{"formula": "CdCu2GeSe2S2", "sg": "Fmm2", "xc": "r²SCAN", "dimensionless Fröhlich coupling strength for electrons": 0.175, "conduction-band polaron binding energy [meV]": 4.7, "electron-polaron mass m_pol [m0]": 0.10, "Frohlich coupling strength for holes": 0.501, "binding energy of the hole polaron [meV]": 13, "averaged LO-phonon energy ELO [meV]": 27}
{"formula": "MoY2O6", "sg": "I41/acd", "xc": "r²SCAN", "dimensionless Fröhlich coupling strength for electrons": 6.25, "averaged LO-phonon energy ELO [meV]": 57}
{"formula": "dibarium trisilicate", "sg": "P21", "xc": "r²SCAN", "dimensionless Fröhlich coupling strength for electrons": 3.24, "conduction-band polaron binding energy [meV]": 154, "electron-polaron mass m_pol [m0]": 0.94, "averaged LO-phonon energy ELO [meV]": 45}
{"formula": "Rb2P3", "sg": "Fmmm", "xc": "r²SCAN+rVV10 and r²SCAN", "dimensionless Fröhlich coupling strength for electrons": 1.87, "conduction-band polaron binding energy [meV]": 34, "electron-polaron mass m_pol [m0]": 0.87, "Frohlich coupling strength for holes": 2.07, "binding energy of the hole polaron [meV]": 37, "m_pol (holes) [m0]": 1.2}
{"formula": "ScSb3S6", "sg": "P21/m", "xc": "r²SCAN+rVV10 and r²SCAN", "dimensionless Fröhlich coupling strength for electrons": 1.42, "conduction-band polaron binding energy [meV]": 38, "electron-polaron mass m_pol [m0]": 0.79, "Frohlich coupling strength for holes": 1.98, "binding energy of the hole polaron [meV]": 53, "averaged LO-phonon energy ELO [meV]": 26}
{"formula": "thorium nitride bromide", "sg": "P4/nmm", "xc": "r²SCAN+rVV10 and r²SCAN", "dimensionless Fröhlich coupling strength for electrons": 1.90, "conduction-band polaron binding energy [meV]": 84, "electron-polaron mass m_pol [m0]": 0.98, "Frohlich coupling strength for holes": 2.80, "binding energy of the hole polaron [meV]": 122, "m_pol (holes) [m0]": 2.9}
{"formula": "Bi2AlSe2BrCl4", "sg": "P-1", "xc": "r²SCAN+rVV10 and r²SCAN", "dimensionless Fröhlich coupling strength for electrons": 1.96, "conduction-band polaron binding energy [meV]": 38, "electron-polaron mass m_pol [m0]": 0.43, "Frohlich coupling strength for holes": 3.73, "binding energy of the hole polaron [meV]": 75, "m_pol (holes) [m0]": 3.3}
{"formula": "Bi4O3(BO3)2", "sg": "P21/c", "xc": "r²SCAN", "dimensionless Fröhlich coupling strength for electrons": 3.16, "conduction-band polaron binding energy [meV]": 152, "electron-polaron mass m_pol [m0]": 1.9, "Frohlich coupling strength for holes": 6.15, "averaged LO-phonon energy ELO [meV]": 46}